First-principles data

Compound; Space group; Case; Theory; Remark; Result
rhombohedral lanthanum aluminate; R-3c; bismuth substituting for lanthanum (Bi(La)); r²SCAN with HSE06 band edges; "a less sure level; a charge may not be stable"; "no-phonon line energy for hole trapping by the defect in charge state -1 5.04 eV; Franck-Condon shift d_FC for capture of a hole by a center of charge -1 1.07 eV; average vibrational quantum for hole capture by a center of charge -1 59 meV; classical activation barrier to radiationless hole capture at a centre of charge -1 3.71 eV; emission bandwidth at 300 K for hole capture by a center of charge -1 0.65 eV"
amorphous GaZnO_x (Ga/Zn = 1/5); -; "O atom (bonded to 1 Ga and 3 Zn; 3.18 Å from the defect) at an O vacancy holding two H (charge +2; as one H on metal and a hydroxyl; the missing O was bonded to 2 Ga and 1 Zn; nearest metals Ga at 1.7 Å, Zn at 2.0 Å, Ga at 2.9 Å, Zn at 3.0 Å and Ga at 3.3 Å)"; r²SCAN; "not checked against measurements; a learned potential made the glass; without the cell's charged background, about 0.2 eV higher per unit of positive charge; with the core hole its sign may differ"; "initial-state O 1s core-level binding energy shift relative to the O average in the defect-free film 0.36 eV; O 1s binding energy shift without final-state effects, relative to the same atom in the absence of the defect 0.81 eV"